First-principles data

| Crystal | Space group | Case | Method | Remark | Result |
|---|---|---|---|---|---|
| Sc4SiPS2 | I-4m2, #119 | (100) slab, film thickness 5.2 Å | PBEsol | - | work function Φ 3.70 eV |
| Ni2AuSn | I4/mmm | In substituting for Sn, 1 in 8 | PBEsol | - | electronic density of states near the Fermi level (within about 0.4 eV) 0.550 states/eV per atom |
| Pt6ZnSb (platinum zinc antimonide) | P4/mmm, #123 | - | r2SCAN+SOC | - | electronic density of states near the Fermi level (within about 0.4 eV) 0.458 states/eV per atom |
| Ba3Zn4Si4 (barium zinc silicide) | C2/m, #12 | Al on the Zn site (4-fold site), 1 in every 12 substituted | HSE12s | - | electronic density of states near the Fermi level (within about 0.4 eV) 0.255 states/eV per atom |
| intermetallic ScZr3Cu4 | P4/mmm, #123 | (110) slab, film thickness 4.5 Å | optB88-vdW | - | electronic density of states near the Fermi level (within about 0.2 eV) 1.226 states/eV per atom |
| CaWO4 (calcium tungsten oxide) | I41/a, #88 | - | HLE17 | - | calculated minimum vertical band gap 4.049 eV |
| D019 Ti3Sn | P63/mmc | (10-11) surface, 10.3 Å film | HISS | doubtful: it includes the strain energy of another functional's geometry | surface energy γ 2.06 J/m² |
| Bi3Te2S | P-3m1 | Ni substituting for Bi (next to 3 S), 1 in 18 | r2SCAN+rVV10 | doubtful: the moment doesn't fit the electron count, so bands are partly filled on this k-mesh | calculated HOMO-LUMO energy gap ΔEHL 0.000 eV |